- L10 NiCo, at 10 GPa: SevenNet-0 (machine-learned potential) lowest optical phonon frequency at Γ (imaginary shown as negative) 207.9 cm-1
- LiNbO3-type lithium tantalate, +2.4% biaxial strain in the (0001) plane, other dimensions held: DFT (PBEsol) lowest optical phonon frequency at Γ (imaginary shown as negative) 129.4 cm-1
- SnRuSr2O6 [P4/mmm]: MACE-MPA-0 (machine-learned potential) lowest optical phonon frequency at Γ (imaginary shown as negative) 45.32 cm-1
- lead bromide (PbBr2), atomically thin sheet: r2SCAN meta-GGA lowest optical phonon frequency at Γ (imaginary shown as negative) 65.56 cm-1
- ordered Ga0.5Al0.5P [P3m1]: DFT (PBEsol) lowest optical phonon frequency at Γ (imaginary shown as negative) 86.72 cm-1
- TaHfC2 [P4/mmm], at 15 GPa: DFT (PBE) lowest optical phonon frequency at Γ (imaginary shown as negative) 169.0 cm-1
- cadmium iodide (CdI2), atomically thin sheet: PBEsol+D3(BJ)+SOC lowest optical phonon frequency at Γ (imaginary shown as negative) 27.45 cm-1
- ordered GeS0.5Se0.5, atomically thin sheet, +4.8% biaxial strain in its plane: WC lowest optical phonon frequency at Γ (imaginary shown as negative) 70.25 cm-1
- KAuO2 [Cmcm]: DFT (PBEsol) lowest optical phonon frequency at Γ (imaginary shown as negative) 84.00 cm-1, one-third of the trace of the high-frequency dielectric tensor 3.584, orientationally averaged refractive index in the long-wavelength limit 1.893
- MgHg5Se3Te3 [P3m1]: DFT (PBEsol) lowest optical phonon frequency at Γ (imaginary shown as negative) 14.67 cm-1
- Li5SbO5 [C2/m]: DFT-LDA lowest optical phonon frequency at Γ (imaginary shown as negative) 153.4 cm-1
- ordered InSe0.5S0.5 [R3m], -1.5% uniaxial strain along [0001]: PET-OMat-S+D3(BJ) (machine-learned potential) lowest optical phonon frequency at Γ (imaginary shown as negative) 53.50 cm-1